[HSE06 hybrid DFT] Sn3Ge4Si5 (Cm, #8), neutral tin vacancy defect (next to 2 Ge and 2 Si), 24-atom cell: density of states within about 0.4 eV of the Fermi energy = 0.149 states/eV per atom
[r2SCAN0] Y3AlC (Pm-3m), Zn substituting for Al, 1 in 8 (remark: doubtful): calculated largest energy gap near the Fermi level = 0.561 eV, calculated energy gap between occupied and unoccupied states = 0.561 eV, M_tot per cell = 5 μB
[r2SCAN+rVV10] UOs2 (P63/mmc), (10-10) surface, 14.0 Å film: workfunction = 4.06 eV
[r2SCAN meta-GGA] Co2NiTe6 (P-31m, #162), nanosheet, 2 layers: calculated band gap = 0.00 eV
[HISS] Fe7Ni2, (0001) slab, about 7 Å thick ({111} on the underlying cubic axes), with Co for the outermost Fe: calculated band gap = 0.00 eV
[GGA-PBEsol] CoIn2, (101) slab, about 8 Å thick, with Fe for the outermost Co: workfunction = 4.33 eV
[PET-OMat-S (machine-learned potential)] Ti2MoSb (P4/mmm, #123): bulk elastic modulus = 140 GPa
[HSE06 hybrid DFT] Nb8Au(110) surface (I4/mmm, #139), 13.7 Å film: density of states within about 0.2 eV of the Fermi energy = 0.847 states/eV per atom
[LAK] BaIr2Ga3 (Cmcm, #63), indium dopant on a gallium site (6-fold site), 1 in 12 (remark: doubtful: it includes the strain energy of another functional's geometry): substitution energy E_sub = 0.70 eV
[rVV10] Mg3Rh3Bi (R-3m, #166): density of states within about 0.4 eV of the Fermi energy = 0.433 states/eV per atom
[r2SCAN+SOC] YbRhIn5 (P4/mmm), neutral C interstitial, 28-atom cell (remark: doubtful: the average over energy may be far from the value at the Fermi level itself, and can even change the other way): density of states within about 0.4 eV of the Fermi energy = 1.220 states/eV per atom
[r2SCAN meta-GGA] La4InSnGe4 (P4/m): length of lattice vector a = 7.706 Å, c = 4.462 Å, calculated density = 6.767 g/cm^3, mean distance to the closest neighbouring atom = 2.886 Å, mean La–neighbor distance (15 nearest neighbors) = 3.571 Å
[r2SCAN meta-GGA] BaMnWO6 (P312, #149), neutral helium in an interstitial position, 27-atom cell: M_tot per cell = 9 μB, largest single-site spin moment (m_max) = 2.646 μB
[optPBE-vdW] Ge5Si2C (Cmm2): density of states within about 0.4 eV of the Fermi energy = 0.107 states/eV per atom
[r2SCAN meta-GGA] MgNi2H3 (Cmce): density of states within about 0.4 eV of the Fermi energy = 0.259 states/eV per atom
[r2SCAN+D3(BJ)] AsSBr (P21/m, #11), silicon dopant on an arsenic site, 1 in 8: M_tot per cell = 1 μB, largest single-site spin moment (m_max) = 0.302 μB
[r2SCAN meta-GGA] YScSb(100) surface (P4/nmm, #129), 6.4 Å film: workfunction = 3.51 eV
[GGA-PBEsol] Y2AgGa9 (P4/mmm, #123), neutral silver on the yttrium site, 24-atom cell: mean radial shift ⟨Δr⟩ of the defect's first neighbours (negative if inward) = -0.045 Å, greatest distance moved by any host atom = 0.960 Å
[GGA-PBEsol] Sr2UCu2S5 (C2/m, #12): length of lattice vector a = 12.89 Å, lattice constant b = 3.902 Å, c = 9.166 Å, calculated density = 5.636 g/cm^3, mean distance to the closest neighbouring atom = 2.454 Å, interaxial angle β in the conventional cell = 116.4 °
[r2SCAN meta-GGA] TaW3, (010) film, about 9 Å thick ({110} on the underlying cubic axes), with Mo for the outermost Ta: workfunction = 4.76 eV
[GGA-PBEsol] Hf3ZrC4(110) surface (P4/mmm, #123), 9.2 Å film: surface energy σ = 1.96 J m-2
[HSE06 hybrid DFT] Sc2Rh4ZnSn (R-3m), (10-10) surface, 3.8 Å film: calculated band gap = 0.00 eV
[HSE06 hybrid DFT] ScGaN2(010) surface (C2/m, #12), 4.6 Å film (remark: doubtful: the cell's symmetry or starting geometry may have kept it from a lower structure): calculated smallest direct gap = 0.596 eV
[PBEsol+DMFT] Fe12CoGe3 (Pm-3m): maximum dynamically screened moment of a d shell in the paramagnetic state = 2.227 μB, largest equal-time local magnetic moment of any d shell = 2.540 μB
[r2SCAN meta-GGA] La4Ti2N4TeS3 (Amm2, #38): enthalpy of formation = -2.05 eV/atom
[GGA-PBEsol] Zr3O (R-3c, #167), tungsten dopant on a zirconium site, 4.17% W: density of states within about 0.4 eV of the Fermi energy = 0.652 states/eV per atom
[HSE06 hybrid DFT] ZnAlNO(100) surface (Pca21, #29), 11.0 Å film: electron affinity (EA) = 3.17 eV
[SG4] chalcopyrite ZnSnAs2 (I-42d, #122): calculated energy gap between occupied and unoccupied states = 0.025 eV
[HISS] Sr3Cu2Zn2As4 (P-3m1, #164), neutral copper on the arsenic site (3-fold site), 33-atom cell: density of states within about 0.4 eV of the Fermi energy = 0.172 states/eV per atom
[HSE06 hybrid DFT] Li2BaGeO4(100) surface (I-42m, #121), 8.1 Å film: VBM depth below vacuum = 6.92 eV
[rev-vdW-DF2] Zr5CoPb3 (P63/mcm, #193), copper dopant on a cobalt site, 1 in 4: density of states within about 0.4 eV of the Fermi energy = 0.889 states/eV per atom
[r2SCAN+rVV10] BaFe2P2O8 (R-3, #148), tin dopant on a phosphorus site, 25% Sn: M_tot per cell = 17 μB, largest single-site spin moment (m_max) = 3.776 μB